Within r²SCAN, CoRu3 (P-6m2, no. 187) is found to have an incompressibility of 291 GPa.
Sc8C4N (R-3m, no. 166) was studied in r²SCAN, where its cell volume per atom equals 15.8 Å³ per atom.
Within r²SCAN, YAgF4 (P3, no. 143) is found to have a net magnetization of 0.00 μ_B/atom.
A neutral O vacancy in MnAs4O7 (P1) was studied in r2SCAN+U, where its M_tot(with vacancy) − M_tot(pristine) equals 0.00 μ_B.
CuMg(OH)4 (P-1, no. 2) was studied in r2SCAN+U+rVV10, where its incompressibility equals 60 GPa.
Within r2SCAN+U, Bi14Mg3Ni5As2O48 (P2, no. 3) is found to have a G-modulus of 71 GPa and a modulus of elasticity of 184 GPa.
Within r²SCAN, RaSi5PN9 (Cc, no. 9) is found to have a formation enthalpy of -1.22 eV per atom.
Within HSE06, ordered W0.5Mo0.5O3 (P2_1/c, no. 14) is found to have a calculated minimum direct energy gap of 2.28 eV and a calculated E_g (with SOC) of 2.28 eV.
Ba6In2O (C2/m) was studied in r2SCAN+rVV10, where its elongation of the equilibrium crystal shape equals 1.01, its flatness of the equilibrium crystal shape equals 1.09, its relative area of the most exposed facet family in the Wulff construction equals 33 %, its weighted surface energy of the Wulff shape equals 0.50 J/m^2, its formation energy of a 5 nm nanoparticle equals -0.777 eV per atom and its equilibrium morphology sphericity equals 0.93.
LiSn2O3(OH)3 (Cm, no. 8) was studied in HSE06, where its calculated minimum direct energy gap equals 4.90 eV.
Within r²SCAN, Zr6Fe9Al2Si (P6_3/mcm, no. 193) is found to have a cell volume per atom of 15.1 Å³ per atom.
Within r²SCAN, GdNiO3 (Pnma) is found to have an incompressibility of 191 GPa.
Within HSE06, monoclinic yttrium oxyhydroxide is found to have a calculated bandgap of 5.78 eV.
Within r2SCAN+rVV10, K4SiSeS3 (P-43n, no. 218) is found to have an incompressibility of 25 GPa.
Cu2BeSiO4 (I-42m, no. 121) was studied in r2SCAN+rVV10, where its net magnetization equals 0.00 μ_B/atom.
Within r2SCAN+rVV10, YInSe2 (R-3m) is found to have a static permittivity ε_s in the screened Coulomb potential of a point charge of 29.1.
Within r²SCAN, the (110) surface of AgAl2 (Fm-3m) is found to have a γ_surf of 1.13 J/m^2.
Within r²SCAN, orthorhombic chromium monoboride is found to have a formation enthalpy of -0.42 eV per atom. Measurements on it find a formation enthalpy of -75.4 kJ/mol, or -0.391 eV/atom (orthorhombic).
WTeO6 (R-3, no. 148) was studied in r2SCAN+U, where its G-modulus equals 110 GPa and its modulus of elasticity equals 228 GPa.
BaTiN2 (P4/nmm, no. 129) was studied in GGA-PBEsol, where its formation enthalpy equals -1.41 eV per atom.
LiBiO2(OH)2 (C2/c, no. 15) was studied in r2SCAN+D4, where its cell volume per atom equals 10.5 Å³ per atom.
Within HSE06, CsThCuPo3 (P21/m) is found to have a calculated bandgap of 1.18 eV.
Al28SiC20 (R-3) was studied in r²SCAN, where its formation enthalpy equals -0.18 eV per atom.
Within r²SCAN, the (010) surface of Tc3Si (Immm) (slab: large) is found to have a N adsorption energy (r2SCAN) of -1.25 eV, an O adsorption energy (r2SCAN) of -0.96 eV and a nitrogen adsorption energy minus oxygen adsorption energy with the r2SCAN meta-GGA functional of -0.29 eV.